Computed values

Sc2InS4 (I4_1/amd), oxygen at the sulfur position (OS), 1 out of 16 / WC / electronic density of states near the Fermi level (within about 0.4 eV): 0.303 states/eV per atom